Calculated properties

| Compound | Space group | Case | Theory | Remark | Result |
|---|---|---|---|---|---|
| CuO2Sn | P4/nmm, #129 | - | SevenNet-0 (machine-learned potential) | doubtful: it includes the strain energy of another functional's geometry | formation energy -0.9 eV per atom |
| AlIn3N6Sc2 | Amm2, #38 | uniaxially strained by -1.5% along [010] | PET-MAD-S 1.6 (machine-learned potential) | - | energy relative to the unstrained cell 1.996 meV/atom; uniaxial stress, positive in tension -3.873 GPa |
| Al2PtTa | I4/mmm, #139 | - | r2SCAN meta-GGA | - | volume 16 Å³ per atom |
| ScTaO4 | Pc | -2% biaxial strain in the (010) plane | r2SCAN meta-GGA | - | volume 11 Å³ per atom |